Simulation summary

cubic perovskite cesium lead bromide, (001) in-plane biaxial strain of +1.5%
functional: GGA-PBE
mean electron mass: 0.24 m_e

tetragonal HfZrO4 (HZO) (I41/a), (001) in-plane biaxial strain of +3%
functional: rVV10
mean electron mass: 0.84 m_e

α-sodium aluminate, +1% uniaxial deformation along [1-100]
functional: r²SCAN
mean electron mass: 0.41 m_e

HfZr3S8 (I-42m), at 0.5 GPa
functional: GGA-PBEsol
mean electron mass: 0.21 m_e

trigonal magnesium arsenide
functional: revTPSS
mean electron mass: 0.31 m_e

orthorhombic HgZn4Se4Te (Imm2), (001) in-plane biaxial strain of +2.4%
functional: r²SCAN
mean electron mass: 0.08 m_e

CdHfSi2O7 (C2)
functional: revPBE
mean electron mass: 0.50 m_e

monoclinic CdZnNb2S7 (C2), (001) in-plane biaxial strain of +1.5%
functional: optB88-vdW
remark: doubtful
mean electron mass: 1.23 m_e

rhombohedral K2ClBr (R-3m), (0001) in-plane biaxial strain of +0.5%
functional: r²SCAN
mean electron mass: 0.42 m_e

elpasolite Rb2NaAlF6 (Fm-3m)
functional: mBJ
mean electron mass: 0.57 m_e

tetragonal W3MoO12 (P4)
functional: RPBE
remark: doubtful
mean electron mass: 0.25 m_e

tetragonal Sr2ZrTiO6 (P4/mbm)
functional: PBE+U
mean electron mass: 0.74 m_e

rhombohedral GaAl6As7 (R3m), [0001]–[1-100] shear strain: +3.38%
functional: PBE+D3(BJ)
mean electron mass: 0.10 m_e

Tl2InSbS4 (P-42c)
functional: GGA-PBE
remark: doubtful
mean electron mass: 0.42 m_e

monoclinic SnWO5 (Pm)
functional: WC
remark: doubtful
mean electron mass: 0.46 m_e

MgHg3Zn4S8 (Pm)
functional: GGA-PBEsol
mean electron mass: 0.11 m_e

orthorhombic BaSrTi2O6 (BST50) (Pmm2), +1.6% uniaxial deformation along [001]
functional: SCAN
mean electron mass: 0.73 m_e

SrCaSn2O6 (Fm-3m), at 7.5 GPa
functional: GGA-PBE
mean electron mass: 0.23 m_e

orthorhombic SnSi5 (Imm2)
functional: GGA-PBE
remark: doubtful
mean electron mass: 0.27 m_e

monoclinic YScSi2O7 (C2), (001) in-plane biaxial strain of -1.5%
functional: GGA-PBE
mean electron mass: 2.04 m_e

tetragonal LiBiO2 (P4mm)
functional: GGA-PBE
mean electron mass: 0.62 m_e

Cs2Y2S3O (Pm)
functional: MS2
mean electron mass: 0.52 m_e

AlInGa2O6 (P-3m1)
functional: GGA-PBEsol
mean electron mass: 0.24 m_e

orthorhombic Na2ZnO2 (Ibam)
functional: PBEsol+D3(BJ)
mean electron mass: 0.29 m_e

monoclinic Sb2O5 (antimony pentoxide) (P21/c), (100) in-plane biaxial strain of -1.6%
functional: r²SCAN
mean electron mass: 0.25 m_e

Sn2SSe3, 2D slab
functional: GGA-PBE
remark: doubtful
mean electron mass: 0.33 m_e

Rb2S3 (Cmc21), on the lattice of Cs2S3
functional: GGA-PBE
mean electron mass: 0.68 m_e

triclinic Mg3SnGe2Si2N8 (P1)
functional: GGA-PBE
remark: doubtful
mean electron mass: 0.86 m_e

hexagonal PbSrTi2O6 (P-6m2)
functional: GGA-PBEsol
mean electron mass: 0.78 m_e

YPaO4 (I41/amd), +1.5% biaxial strain in the (001) plane
functional: GGA-PBEsol
mean electron mass: 2.18 m_e

lonsdaleite (carbon) (P63/mmc), (0001) in-plane biaxial strain of -1%
functional: GGA-PBEsol
mean electron mass: 0.37 m_e
measured: unstrained C (diamond, Fd-3m): electron mass 0.386 m_e (single crystal, conductivity, time-resolved cyclotron resonance)

Hf3SnO8 (P-43m)
functional: revPBE
mean electron mass: 0.75 m_e